We ran harmonic transition-state theory on r2SCAN+rVV10//rev-vdW-DF2 on CHCHCHCCH* + O* → CHCCHCHC* + OH* on Ru(10-11) (remark: the same calculation in rev-vdW-DF2 missed its lab check on barriers) and found that its log10 of the forward rate constant in s⁻¹ (200 °C, per site at unit coverages) is 0.7, its log10 of the forward rate constant in s⁻¹ (300 °C, per site at unit coverages) is 2.9, its log10 of the forward rate constant in s⁻¹ (400 °C, per site at unit coverages) is 4.4 and its log10 of the backward rate constant in s⁻¹ (300 °C, per site at unit coverages) is 4.0.
When the reaction cyclo[CH(Si)CHCHCHCH]* → (Cp)* + Si* on Ru/Si-terminated CsCl-type RuSi(110) is calculated with harmonic transition-state theory on optB88-vdW//rev-vdW-DF2 (remark: the same calculation in rev-vdW-DF2 missed its lab check on barriers), the log10 of the forward rate constant in s⁻¹ (200 °C) is 7.5, the log10 of the forward rate constant in s⁻¹ (300 °C) is 8.5, the log10 of the forward rate constant in s⁻¹ (400 °C) is 9.2 and the log10 of the backward rate constant in s⁻¹ (300 °C, per site at unit coverages) is 10.4.
When the reaction Ta((CH3)3CN)(N(CH3)2)(NH2)* → Ta((CH3)3CN)(N(CH3)2)(NH)* + H* on N-terminated ε-TaN(10-11) is calculated with harmonic transition-state theory on optB88-vdW//rev-vdW-DF2 (remark: the same calculation in rev-vdW-DF2 missed its lab check on barriers), the log10 of the forward rate constant in s⁻¹ (200 °C) is 5.0, the log10 of the forward rate constant in s⁻¹ (300 °C) is 6.5, the log10 of the forward rate constant in s⁻¹ (400 °C) is 7.5 and the log10 of the backward rate constant in s⁻¹ (300 °C, per site at unit coverages) is -4.0.
We ran harmonic transition-state theory on RPBE//rev-vdW-DF2 on Al(CH3)3* dissociation into Al(CH3)2* and CH3* on Mo(111) and found that its log10 of the forward rate constant in s⁻¹ (200 °C) is 7.4, its log10 of the forward rate constant in s⁻¹ (300 °C) is 8.4, its log10 of the forward rate constant in s⁻¹ (400 °C) is 9.0, its log10 of the backward rate constant in s⁻¹ (300 °C, per site at unit coverages) is 8.2 and its log10 of the reaction probability per collision from the gas (300 °C) is 0.0.